cubic copper diselenide / DFT (PBE) / DOS near E_F (about ±0.4 eV) 0.570 states/eV per atom
K4P3 (space group Cmcm), on the lattice of K4As3 / DFT (PBE) / DOS near E_F (about ±0.4 eV) 0.268 states/eV per atom
CrGa4 (space group Im-3m) / MS2 / DOS near E_F (about ±0.4 eV) 0.138 states/eV per atom
CsK2 (space group P63/mmc), -3% (0001) biaxial strain, out-of-plane dimension fixed / DFT (LDA) / DOS near E_F (about ±0.4 eV) 0.821 states/eV per atom / average in-plane stress (tensile positive) -0.323 GPa
Re2MoO9 (space group P4/mmm), -3% uniaxial strain along [110] / DFT (PBE) / DOS near E_F (about ±0.4 eV) 0.172 states/eV per atom / strain-induced change in total energy 8.817 meV/atom / tension-positive uniaxial stress -6.622 GPa
Bi2Se (space group P-3m1), +2% biaxial strain in the (10-10) plane / revPBE (remark: doubtful) / DOS near E_F (about ±0.4 eV) 0.462 states/eV per atom
HfSe4V (space group Pc) / DFT (LDA) / DOS near E_F (about ±0.4 eV) 0.388 states/eV per atom / spin polarization ratio near the Fermi energy 73.42 % / highest spin moment of any atom 1.347 μB
C4Hf2NbTa (space group Imma), Imma chemical order, 46% hetero-pairs / DFT (PBE) / DOS near E_F (about ±0.4 eV) 0.290 states/eV per atom / energy relative to the P2/m ordering -0.082 meV/atom
HfSe6Te2W3 (space group P-6m2) / DFT (PBEsol) / DOS near E_F (about ±0.4 eV) 0.187 states/eV per atom
GeHfSi7Ti7 (space group Pm), external pressure of 3 GPa / MS2 / DOS near E_F (about ±0.4 eV) 0.353 states/eV per atom
C3Ge4Si7 (space group Imm2), external pressure of 5 GPa / DFT (LDA) / DOS near E_F (about ±0.4 eV) 0.112 states/eV per atom
Ir6LiP4 (space group P-6m2) / DFT (LDA) / DOS near E_F (about ±0.4 eV) 0.383 states/eV per atom